{"formula": "rhombohedral AlGaMgO4", "sg": "R3m", "case": "neutral vacant O site (next to 3 Ga), 28-atom cell, from the pure elements", "xc": "SCAN", "remark": "doubtful: it includes the strain energy of another functional's geometry", "defect formation enthalpy ΔHf [eV]": 3.91}
{"formula": "orthorhombic ordered Ga0.4Al0.6P0.4As0.6", "sg": "Imm2", "case": "(100) facet, 4.0 Å film", "xc": "GGA-PBEsol", "E_vac − E_VBM [eV]": 5.55}
{"formula": "trigonal lanthanum lutetium oxide (LaLuO3)", "sg": "P3m1", "case": "(11-20) facet, 7.5 Å film", "xc": "HSE06@PBE", "E_vac − E_VBM [eV]": 5.47}
{"formula": "triclinic ordered Si1.5Ge0.5COS", "sg": "P1", "xc": "DFT-LDA", "remark": "doubtful", "effective mass of electrons [m0]": 0.56}
{"formula": "orthorhombic ordered W0.75Mo0.25SSe", "sg": "Pmm2", "case": "neutral Se on the S site (site 1 of 2), 24-atom cell, from the pure elements", "xc": "PBE+D3(BJ)", "defect formation enthalpy ΔHf [eV]": 0.55}
{"formula": "rhombohedral boron trioxide (B2O3)", "sg": "R-3c", "xc": "rev-vdW-DF2", "remark": "doubtful", "orientationally averaged effective hole mass (harmonic average) [m0]": 1.944}
{"formula": "tetragonal diiron arsenide (Fe2As)", "sg": "P4/nmm", "case": "(001) facet, 11.6 Å film", "xc": "r²SCAN", "DOS near EF (about ±0.2 eV) [states/eV per atom]": 0.645, "spin polarisation near the Fermi level [%]": -16.21, "largest atomic spin magnetic moment [Bohr magnetons]": 2.747}
{"formula": "CsCl-type cesium bromide", "xc": "GGA-PBE", "volume per atom [Å³/atom]": 42.4}
{"formula": "orthorhombic titanium orthosilicate (TiSiO4)", "sg": "Pmn21", "case": "(100) facet, 7.0 Å film", "xc": "GGA-PBEsol", "mean nearest-neighbour distance [Å]": 1.739, "slab thickness between the outermost nuclei [Å]": 6.125, "shortest interatomic distance d_min [Å]": 1.636}
{"formula": "trigonal ordered WS1.5Se0.5", "sg": "P3m1", "case": "Bi dopant on a W site (next to 6 S), 1 in 8", "xc": "r2SCAN+rVV10", "remark": "doubtful: it includes the strain energy of another functional's geometry", "substitution energy E_sub [eV]": 6.02}
{"formula": "rhombohedral ordered InSe0.5S0.5", "sg": "R3m", "case": "free-standing 2D crystal, 1 layer", "xc": "r²SCAN", "calculated E_gap [eV]": 2.20}
{"formula": "trigonal HfSnS4", "sg": "P-3m1", "case": "vanadium dopant on a Sn site, 1 in 4", "xc": "PBE+D3(BJ)", "net spin magnetisation per cell [Bohr magnetons]": 1.045, "largest atomic spin magnetic moment [Bohr magnetons]": 0.860}